First-principles data

Compound	System	Method	Remark	Result
amorphous In-Ga-Zn-O (In:Ga:Zn = 2:1:2)	Zn atom (bonded to 4 O; 3.97 Å from the defect) at interstitial H (charge +1; as a hydroxyl; nearest metals Zn at 2.4 Å, Zn at 2.5 Å, In at 2.8 Å, Ga at 3.0 Å and In at 3.1 Å)	HSE06 on r2SCAN geometries	such values missed their lab check; a learned potential made the glass; the sign means little, as η is near 1	nuclear quadrupole coupling constant C_Q of ⁶⁷Zn -29.3 MHz
thermal ALD of MoSi2 on Si-terminated tetragonal MoSi2(112) from Mo((CH3)3CN)2(N(CH3)2)2, then SiH4, then H2	doses: 10 Pa for 2 s then 100 Pa for 10 s then 100 Pa for 10 s, with 5 s purges	a mean-field microkinetic model on rev-vdW-DF2 (worse than guessing on published processes)	this model missed its lab check; growth from the precursor alone may be false; the model has no sink for the precursor's carbon, so any that stays limits growth; saturation is unsure, as dense layers rebuild the surface; no growth of MoSi2, with solid Si3N4 favoured; that may be false, as this functional puts deposition too far uphill; not yet steady	net Mo growth per cycle at 200 °C 0.010 atoms/nm²; net Si growth per cycle at 200 °C 0.021 atoms/nm²; net Mo growth per cycle at 300 °C 0.00 atoms/nm²; net Si growth per cycle at 300 °C 0.0097 atoms/nm²
gaseous Ge(SMe)3	name: tris(methanethiolato)germanium	ωB97M-V//ωB97X-D3(BJ)	not checked against measurements	adiabatic ionisation potential (AIP) 6.26 eV
bare Ru(0001)	reaction MoOF4 → MoOF3* + F*, 1.01 nm² cell	rev-vdW-DF2//r2SCAN+rVV10	not checked against measurements	reaction energy before product desorption, relative to the separated reactants -1.99 eV
sapphire (Al₂O₃)	Oᵢ, net spin 0 μB at charge 0 and 1 μB at charge -1	HISS	one charge is never the lowest (negative U)	configuration-coordinate difference ΔQ between the q = 0 and q = -1 equilibrium geometries 2.87 amu^½ Å; maximum atomic displacement between charge states 0 and -1 0.32 Å
surface dissociation step CH₂CNHCH* + * → CH₂CNHC* + H* on Co/Si-terminated CoSi(100)	-	r2SCAN+rVV10//rev-vdW-DF2	the same calculation in rev-vdW-DF2 missed its lab check; the slab's lower magnetic state isn't used	activation barrier relative to the adsorbed reactant 0.80 eV
cyclo[CH(CH₃)CH₂CH₂CH₂CH₂]* → cyclo[C(CH₃)CH₂CH₂CH₂CH₂]* + H* on Rh(111)	-	harmonic transition-state theory on optB88-vdW//rev-vdW-DF2	the same calculation in rev-vdW-DF2 missed its lab check on barriers	log10(k_1/s⁻¹), forward step, T = 200 °C 4.1; log10(k_1/s⁻¹), forward step, T = 300 °C 5.5; log10(k_1/s⁻¹), forward step, T = 400 °C 6.5; log10 of the site-normalized backward rate constant in s⁻¹ at unit coverages, 300 °C 7.1; log10 of the reaction probability per gas-surface collision at 300 °C -3.3
the gas-phase reaction Mo(NEtMe)4 → Mo(NEtMe)3 + NEtMe	-	ωB97M(2)//PBE0-D3(BJ)	not checked against measurements	bond-breaking enthalpy at 298 K 302.8 kJ mol⁻¹
polar Pca2₁ phase of Hf₀.₅Zr₀.₅O₂ with 3.12 cat.% Mg and compensating vacancies on 1.56% of O sites	(001) film at +2% biaxial strain, one quasi-random Zr16Hf15MgO63 cell, single domain, axis 1 the long one and 3 along the polarization as counted from fluorite	DFT (LDA)	not checked against measurements	elastic constant C44 81 GPa; elastic constant C55 74 GPa; elastic constant C66 107 GPa
zero-bias junction of w-Al₀.₇₅Sc₀.₂₅N(0001) with N-terminated TaN(111) on both sides	8 cation planes thick, ordered alloy with zigzag chains of the rarer cation, rock-salt TaN strained to fit the film, abrupt single-domain model, at the interface that the polarization points away from	r2SCAN+rVV10	not checked against measurements; an electrode reconstructed	number of contacts from film Al to electrode Ta, normalized by interface area 13.9 per nm²; d_min(Al_film–Ta_electrode) 2.90 Å; average Al(film)–Ta(electrode) contact distance 2.95 Å; number of contacts from film Sc to electrode Ta, normalized by interface area 11.1 per nm²; d_min(Sc_film–Ta_electrode) 3.01 Å; average Sc(film)–Ta(electrode) contact distance 3.69 Å
first intermediate in the aqueous cleavage of the Ge-O bond of Ge(OH)2F-OSiH3 (a cluster model of SiGe's oxide) by HF	3 further explicit waters, etchant at 1 mol/L, associative path; at this point: adduct	B3LYP-D4/C-PCM	-	interatomic distance r(Ge-O) for the bond to the departing group 1.783 Å
single Ru atom adsorbed on Cu(111) at a biaxial strain of −3%	-	RPBE	not checked against measurements	hopping barrier along the easiest diffusion direction 0.036 eV
tetragonal (P42/nmc) ZrO2 with Al on 12.5% of the cation sites and compensating vacancies on 3.12% of the O sites	stress-free, one quasi-random Zr28Al4O62 cell	r2SCAN+rVV10	the tetragonal cell is distorted, and is tetragonal only on average	V per cation 33.03 Å3
gas-phase reaction SiH(CH₃)₃ + HCOOH → SiH(CH₃)₂(OCHO) + CH₄	-	r2SCAN-D4//ωB97X-D3(BJ)	-	reaction enthalpy ΔH_r (298 K) -103.8 kJ mol⁻¹
bare rutile SnO2(110)	ligand transfer O* + CCl4 → O-CCl3* + Cl*, which hands Cl to a top Sn atom (originally bonded to 5 O), 1.29 nm² cell	rev-vdW-DF2//r2SCAN+rVV10	not checked against measurements; other bonds change too; sensitive to the slab's thickness; the saddle covers only part of the step; the saddle may be that of another motion	E_a,rev 2.80 eV
4H-SiC	Cl_C–V_Si pair, 4H polytype, charge +2, spin 3/2, on the hexagonal site of Si and the quasi-cubic site of C, about Cs symmetry, nucleus: C with 4 Si at 1.88 to 1.89 Å, 2.9 Å from the atom with the most spin, mean of 3 alike	PBEsol on HSE06 geometries	a state with opposed spins is lower; the ground state is unsure	A_iso(¹³C) 4.98 MHz; axial component b of the carbon-13 hyperfine tensor (A∥ = a + 2b) 1.74 MHz; Voronoi spin population of the atom 0.049 electrons
Ti-doped polar orthorhombic Hf₀.₅Zr₀.₅O₂ (Pca2₁) with Ti on 18.8% of cation sites	stress-free, one quasi-random Hf13Zr13Ti6O64 cell	DFT (LDA)	not checked against measurements	average ion-clamped dielectric constant ε_∞ 5.78
non-crystalline InGaZnO₄	In atom (bonded to 5 O and 1 H; to 6 O without the defect; 2.15 Å from the defect) at an O vacancy holding one H (charge -1; as H on metal; the missing O was bonded to 3 In and 1 Zn; nearest metals Zn at 1.7 Å, In at 2.0 Å, In at 2.3 Å, In at 2.3 Å and Zn at 3.0 Å)	LAK on r2SCAN geometries	such values missed their lab check, which had only other elements; a learned potential made the glass; it may ionize in a larger cell; metals trap two of the electrons, and in HSE06 such forms are almost never as stable as charge +1	C_Q(¹¹⁵In) 219 MHz
a Si dangling bond (backed by two Si and one O) near the interface of Al2O3 on Si(001)	0.6 Å into the Si from interface 1, the upper (001) face of Si against Al2O3, total charge 0, reaction: Si-H + H′2 → Si-H′ + HH′	r2SCAN+rVV10	one path at one site in one model; the same calculation in HSE06 missed its lab check	forward activation energy 2.08 eV; activation energy of the reverse reaction 2.08 eV; reaction energy 0.00 eV
otherwise clean Si(001)-2×1, with one Ge atom in the nearest like top site that isn't bonded to the site	reaction BH2* → BH* + H* (decomposition of an adsorbed fragment; the group's H moves to a surface Si atom that is three or more bonds from its site, and its B atom bonds to a surface Si atom that is two bonds from its site) at the two atoms of one dimer (Si-BH2 and Si-H), 2.36 nm² cell	r2SCAN+rVV10	a bare dimer is flat rather than buckled in some state; a structure isn't fully relaxed; the surface rearranged as it relaxed	d(H–Si) at the TS (bond formed) 1.68 Å; d(B–Si) at the TS (bond formed) 3.66 Å; d(B–H) at the TS (bond cleaved) 1.85 Å; lower bound on the imaginary mode frequency at the first-order saddle point 1099 1/cm
Si(100)-2×1:H, with a single H on every dimer atom	reaction Si-H* + Ru(chd)(CO)3 → Si-Ru(CO)3(chd·H)* (Ru(chd)(CO)3 = tricarbonyl(1,3-cyclohexadiene)ruthenium), 1.18 nm² cell	rev-vdW-DF2//r2SCAN+rVV10	not checked against measurements	reaction energy before product desorption, relative to the separated reactants -0.09 eV
single Fe atom on suspended single-layer 1T-PtSe₂ with one V_Se in the top face	-	RPBE on r2SCAN+rVV10 geometries	not checked against measurements; an electronic state is unsure; from below, a trap on the path costs more to leave; assumes that the spin changes freely; leaving the opening costs more	through-layer migration barrier for an atom landing on the upper face, relative to its landing site 1.45 eV; bottom-to-top penetration barrier (E_b) from the as-landed adsorbed state 0.45 eV
surface dissociation step C₂H₆* + * → C₂H₅* + H* on Al/Ir-terminated IrAl(110)	-	RPBE//rev-vdW-DF2	-	TS energy vs. gas-phase reactant 1.00 eV
gaseous La(CF3)2	name: bis(trifluoromethyl)lanthanum	PBE0-D3(BJ)//ωB97X-D3(BJ)	not checked against measurements; the neutral has a lower form	IP_vert 6.12 eV; adiabatic ionization energy (AIE) including structural rearrangement of the cation 4.50 eV; VEA 0.86 eV; adiabatic electron affinity (anion optimises to a rearranged structure) 3.07 eV
reaction SiH4* → SiH3* + H* on Ni/Si-terminated NiSi(111) precovered with 1.3 (Cp) per nm²	1.54 nm² cell	RPBE//rev-vdW-DF2	not checked against measurements; an adsorbed state may be short-lived	reaction energy with each species adsorbed separately -1.31 eV
perovskite-phase SrHfO₃ with Ca occupying 6 of the Sr sites in 8 formula units	one quasi-random cell, stress-free, space group P21/m, pseudocubic axes a ≤ b ≤ c, single domain at 0 K and fixed strain	DFT (LDA)	the same calculation in r2SCAN+rVV10 missed its lab check	average total (electronic + ionic) dielectric constant 28.4; static dielectric tensor component ε_aa 35.5; static relative permittivity along the b axis 26.4; ε_c(0) 23.2
the gas-phase dissociative ionization e⁻ + SnMe2(vinyl) → SnMe(vinyl) + CH3⁺ + 2 e⁻	-	B2GP-PLYP-D3(BJ)//ωB97X-D3(BJ)	not checked against measurements	E_th (thermochemical, 0 K) 11.27 eV
Cl on the Al site at the coincidence interface between RuAl(110) and Si-terminated 3C-SiC(111)	one solute atom per 1.64 nm², matched at 13:20 surface cells, rotated by 16.1°, SiC strained by 0.8% and -1.3%	DFT (r2SCAN)	not checked against measurements; an idealized interface, with no sites tried inside the SiC; the host has moments that may be an artifact	E_seg at the most stable segregation site, relative to a substitutional site in bulk RuAl (negative if bound) -2.51 eV
HNMe2 adsorbed on bare β-Mo2N(001)	coverage 0.69 per nm², intact	vdW-DF2	the surface is metastable, as it has a lower form	d_min(N_ads-Mo_surf) 2.38 Å
reaction Al(CH3CH(CH2)CH3)3Cl* + ScCp2* → Sc(CH3CH(CH2)CH3)Cp2* + Al(CH3CH(CH2)CH3)2Cl* on Al/Sc-terminated Al3Sc(111)	-	harmonic transition-state theory on RPBE//rev-vdW-DF2	a pose with a barely broken bond is lower	log10 of the site-normalized backward rate constant in s⁻¹ at unit coverages, 300 °C -3.3
clean Mo(110) surface	reaction C4H4N* + H2 → pyrrole + H* at a full inhibitor layer of pyrrole (bound by pyrrole → C4H4N* + ½ H2; 4.6 per nm²), 1.54 nm² cell	r2SCAN+rVV10	this method missed its lab check on layers' densities and losses; a higher saddle may lie on the way	ΔE‡ (from the adsorbed state) 0.68 eV; transition-state energy relative to the separated reactants 0.60 eV; greatest barrier out of a local minimum on the reaction path 1.44 eV
isolated Na⁰–Se⁰ atom pair	lowest electronic state found, relative to the separate atoms	scalar-relativistic Hartree-Fock	not checked against measurements	interaction energy at a separation of 0.2 Å 7184.7 eV; interaction energy at a separation of 0.25 Å 4551.2 eV; interaction energy at a separation of 0.3 Å 2985.9 eV; interaction energy at a separation of 0.35 Å 2027.9 eV; interaction energy at a separation of 0.4 Å 1421.1 eV; interaction energy at a separation of 0.45 Å 1028.1 eV